We ran r2SCAN on H interstitial near the amorphous La2O3/amorphous HfO2 interface (0.7 Å deep in the amorphous La2O3 measured from interface #1, number of bonds: 1 to O for charge +1 e, 1 to Hf and 2 to La for charge -1 e) (remark: one site in one model; a metastable level in HSE06; not converged with the cell's size; the same calculation in HSE06 missed its lab check) and found that its 0/-1 trap level above the valence band edge of amorphous La2O3 is 0.52 eV.